Computed values

With revPBE+D3(BJ), we obtain for hexagonal InC (space group No. 194) (remark: doubtful: it includes the strain energy of another functional's geometry) a formation energy per atom of 1.42 eV atom⁻¹.

With MACE-MPA-0 (machine-learned potential), we obtain for hexagonal Ni6AsP2 (space group No. 174) a formation energy per atom of -0.42 eV atom⁻¹.

Calculations on tetragonal K2TaNbO6 (space group No. 123) with DFT-PBE yield a formation energy per atom of -2.66 eV atom⁻¹.

With PET-MAD-S 1.6 (machine-learned potential), we obtain for monoclinic HfTiSi4 (space group No. 12) a formation energy per atom of -0.54 eV atom⁻¹.